r²SCAN predicts that the (0001) facet of platinum telluride Pt3Te8 [R-3] (10.8 Å thick) has a theoretical energy band gap of 0.00 eV.

HSE gives the (11-20) surface of BaPdO3 [P63mc] (5.7 Å film) a theoretical energy band gap of 3.18 eV.

r²SCAN predicts that Ga5P2As2Sb [Cm] has a me* of 0.07 m0.

HSE12s predicts that Te substituting for S (next to 4 Cd) in CdHgSSe [P3m1] (1 in 9) has a theoretical width of the largest electronic gap close to EF of 0.600 eV and a theoretical gap between the highest occupied and lowest unoccupied levels of 0.600 eV.

optB88-vdW predicts that the Ru-Zn-In compound Ru2Zn11In [C2] (well-separated dopants) (remark: doubtful: it includes the strain energy of another functional's geometry) has a pair binding energy (negative = bound) of -0.040 eV.

r²SCAN gives the O_C defect in tetragonal YC2 [I4/mmm] (substituted fraction x = 1/16) an electronic density of states near the Fermi level (within about 0.4 eV) of 0.250 states/eV per atom.

MS-PBEl predicts that a neutral Cu vacancy in CuAlF6 [R-3] (32-atom cell) has a net μ_spin per cell of 9 μB and a largest local spin magnetic moment μ_spin of 1.201 μB.

r²SCAN gives SbGaO3 [Cm] a mean atomic volume of 13.1 A^3/atom.

r²SCAN predicts that the (010) surface of ZrTiTe3 [P21/m] (9.5 Å film) has an electronic density of states near the Fermi level (within about 0.2 eV) of 0.480 states/eV per atom.

sX-LDA gives a sheet of MoSTe [Pmmn] (1 layer) a theoretical energy band gap of 1.44 eV.

r²SCAN gives BaLuAgS3 [Cmcm] a theoretical energy band gap of 1.87 eV.

HSE predicts that the (001) facet of magnesium cobalt germanide MgCo4Ge6 [I-42m] (12.9 Å thick) has a vacuum work function of 5.01 eV.